Compound  Symmetry  System  Theory  Electron affinity χ [eV]
Bi1 Os1 Se1 (010)  P2_1/c  16.0 Å slab  GGA-PBEsol  4.4
Pb4GeTe5  R-3m  (11-20) surface, 4.5 Å film  GGA-PBEsol  3.7